Simulation summary

CaSTe4 [#63]
functional: PBEsol
DOS within ~0.4 eV of E_F: 0.313 states/eV per atom

bcc Nb
functional: PBEsol
DOS within ~0.4 eV of E_F: 1.339 states/eV per atom

MgTiB4 [#47]
functional: PBE
DOS within ~0.4 eV of E_F: 0.264 states/eV per atom

Zr2ScB6 [R-3m]
functional: PBE
DOS within ~0.4 eV of E_F: 0.182 states/eV per atom

HfBe7 [#187]
functional: PBE
DOS within ~0.4 eV of E_F: 0.472 states/eV per atom

Y2BiAs [P4/mmm]
functional: LDA
DOS within ~0.4 eV of E_F: 0.123 states/eV per atom

PtBiSe [#198]
functional: PBEsol
DOS within ~0.4 eV of E_F: 0.432 states/eV per atom
G_H: 36.05 GPa
VRH-averaged elastic modulus E: 97.30 GPa
elastic tensor component C11: 165.8 GPa
elastic tensor component C12: 78.91 GPa
elastic tensor component C44: 31.81 GPa

Li5Mg3 [#65]
functional: revPBE
DOS within ~0.4 eV of E_F: 0.454 states/eV per atom

IrRh [#123]
functional: r2SCAN
DOS within ~0.4 eV of E_F: 1.132 states/eV per atom
ΔE_mix vs. Fm-3m Ir and Fm-3m Rh: -16.39 meV atom⁻¹

Ag [#225]
functional: LDA
DOS within ~0.4 eV of E_F: 0.287 states/eV per atom

RbNa2 [P-3m1]
functional: LDA
DOS within ~0.4 eV of E_F: 0.605 states/eV per atom

TiNb3C4 [#221]
functional: PBE
DOS within ~0.4 eV of E_F: 0.335 states/eV per atom

B2 YAu [Pm-3m]
functional: PBE
DOS within ~0.4 eV of E_F: 0.685 states/eV per atom

Li [#229], initial symmetry I-43d
functional: r2SCAN
DOS within ~0.4 eV of E_F: 0.432 states/eV per atom
E − E_bcc: 0.01 meV atom⁻¹

BeRh [#221]
functional: LDA
DOS within ~0.4 eV of E_F: 0.601 states/eV per atom

Al2Mo [#140], in the unit cell of Al2Cu
functional: PW91
DOS within ~0.4 eV of E_F: 0.652 states/eV per atom

Mg2RhAu [#123]
functional: LDA
DOS within ~0.4 eV of E_F: 0.305 states/eV per atom

HfTaB4 [#47]
functional: LAK
DOS within ~0.4 eV of E_F: 0.217 states/eV per atom

MoW3 [#225]
functional: PBEsol
DOS within ~0.4 eV of E_F: 0.529 states/eV per atom
G_H: 149.4 GPa
VRH-averaged elastic modulus E: 387.1 GPa
highest Gamma-point phonon wavenumber of the calculated cell: 220.2 cm-1
ΔE_mix vs. Im-3m Mo and Im-3m W: -3.015 meV atom⁻¹
VRH Poisson's ratio: 0.295

CdO [Fm-3m]
functional: PBEsol
remark: doubtful
DOS within ~0.4 eV of E_F: 0.048 states/eV per atom

TaAu [#221]
functional: PBEsol
DOS within ~0.4 eV of E_F: 1.168 states/eV per atom
highest Gamma-point phonon wavenumber of the calculated cell: 112.3 cm-1
ΔE_mix vs. Im-3m Ta and Im-3m Au: 156.4 meV atom⁻¹

BaCd3O4 [#221]
functional: PBEsol
remark: doubtful
DOS within ~0.4 eV of E_F: 0.116 states/eV per atom

Zr2Ir [#140]
functional: LDA
DOS within ~0.4 eV of E_F: 1.125 states/eV per atom

MoAu3 [#225]
functional: LDA
remark: not the ground state; doubtful
DOS within ~0.4 eV of E_F: 0.993 states/eV per atom
degree of spin polarisation around E_F: 14.52 %

AlB2-type VB2 [#191]
functional: WC
DOS within ~0.4 eV of E_F: 0.377 states/eV per atom

PtTe [P42/mmc]
functional: PBEsol
DOS within ~0.4 eV of E_F: 0.188 states/eV per atom
G_H: 15.55 GPa
VRH-averaged elastic modulus E: 44.27 GPa
elastic tensor component C11: 139.2 GPa
elastic tensor component C12: 35.89 GPa
elastic tensor component C13: 98.97 GPa

Rh [#225]
functional: PBE
DOS within ~0.4 eV of E_F: 1.363 states/eV per atom

pyrite-type RhTe2
functional: revPBE
DOS within ~0.4 eV of E_F: 0.614 states/eV per atom

HfNbC2 [#123], (1,1) superlattice
functional: r2SCAN
DOS within ~0.4 eV of E_F: 0.277 states/eV per atom
G_H: 210.5 GPa
VRH-averaged elastic modulus E: 504.3 GPa
ħω_p (directional average): 6.207 eV
basal-plane Drude plasma energy ħω_p: 5.955 eV
Drude plasma energy ħω_p along the c axis: 6.681 eV

hexagonal TaB2
functional: r2SCAN
DOS within ~0.4 eV of E_F: 0.313 states/eV per atom

In3W [#225]
functional: PBE
DOS within ~0.4 eV of E_F: 1.066 states/eV per atom

fcc Pb
functional: PBE
remark: doubtful
DOS within ~0.4 eV of E_F: 0.513 states/eV per atom